We ran LAK on Ni₂SnSb (#187) (+2.4% biaxial (0001) strain at constant perpendicular cell length) and found that its density of states within about 0.2 eV of the Fermi energy is 0.536 states/eV per atom, its mean Fermi speed is 6.229 10⁵ m/s, its ΔE vs. the undeformed cell is 16.59 meV atom⁻¹ and its ⟨σ∥⟩ (tension positive) is 5.447 GPa.
We ran r²SCAN on CuNiSb (#216) and found that its density of states within about 0.2 eV of the Fermi energy is 0.472 states/eV per atom, its mean Fermi speed is 8.488 10⁵ m/s, its intraband plasma frequency ωp (isotropic average) is 7.436 eV and its ρ0λ averaged over transport directions is 7.536 10⁻¹⁶ Ω m².
We ran r²SCAN on TiNbGa2 (P4/mmm) and found that its in-plane ρ0 × λ (⊥ c) is 12.35 10⁻¹⁶ Ω m² and its ρλ product along [001] is 10.93 10⁻¹⁶ Ω m².
We ran r2SCAN+D3(BJ)-ATM on BeZn₃S₄ (#215) and found that its formation energy per atom is -1.08 eV atom⁻¹.